Computed values

[rev-vdW-DF2] N2O* dissociation to NO* and N* on the Ru(0001) surface at a Cp precoverage of 1.9 nm⁻², supercell area of 1.59 nm² (remark: this method missed its lab check on clean surfaces' barriers): ETS − EIS, with the adsorbed reactant as initial state = 0.14 eV, reverse barrier height, Eb,rev, from products at infinite separation on the surface = 2.16 eV, ETS relative to the gas-phase reactant = -1.36 eV